DFT results

Within DFT-PBEsol, Ga4AlAs2P3 in Imm2 is found to have a heat of formation of -0.4 eV/atom.
Within DFT-PBEsol, Li2SnO3 in Cmc2_1 is found to have a heat of formation of -1.8 eV/atom.
Ti3AlC in Pm-3m was studied in DFT-HSE06, where its heat of formation equals -0.7 eV/atom.
Within SCAN, Al3B3P4As2 in P3m1 (remark: doubtful: it includes the strain energy of another functional's geometry) is found to have a heat of formation of -0.2 eV/atom.
NiAg7 in Fm-3m was studied in DFT-PBEsol, where its heat of formation equals 0.1 eV/atom.
AlScGa in P6_3/mmc was studied in DFT-PBEsol, where its heat of formation equals -0.4 eV/atom.
Within DFT-r2SCAN, In4GaN5 in I-4 (remark: doubtful: two programs disagree under PBEsol) is found to have a heat of formation of -0.2 eV/atom.
chalcopyrite CdSiAs2 was studied in MS-B86bl (remark: doubtful: it includes the strain energy of another functional's geometry), where its heat of formation equals -0.1 eV/atom. Measurements on CdSiAs2 (I-42d) find a formation enthalpy of -74.5 kJ/mol.
RhZn2Ga in P6_3/mmc was studied in DFT-PBEsol, where its heat of formation equals -0.3 eV/atom.
Li3AuSe2 in R-3c was studied in DFT-PBEsol, where its heat of formation equals -0.9 eV/atom.
SnSi4C2Ge3 in Imm2 was studied in rMS-RPBEl, where its heat of formation equals 0.3 eV/atom.
Within DFT (LDA), YNbSe4 in C2/c (remark: doubtful: it includes the strain energy of another functional's geometry) is found to have a heat of formation of -1.1 eV/atom.